Computed values

- gaseous FeBr(CO)3⁺, cation of: bromotricarbonyliron: ωB97M-V//ωB97X-D3(BJ) ground-state multiplicity 5